Computed values

Formula; Symmetry; Case; Functional; Remark; Isotropic ²⁷Al HFCC [MHz]; ²⁷Al anisotropic hyperfine constant b (A∥ = a + 2b) [MHz]
wurtzite AlN; P63mc; Zn on Al's site next to interstitial H, charge +1, spin 1/2, about Cs symmetry, nucleus: Al with 4 N at 1.88 to 1.90 Å, 4.94 Å from the atom with the most spin, mean of 2 alike; DD-PBE0 on HSE06 geometries; "rough, as it's sensitive to the k-mesh; the isotropic part lacks core polarization"; -6.09; 1.69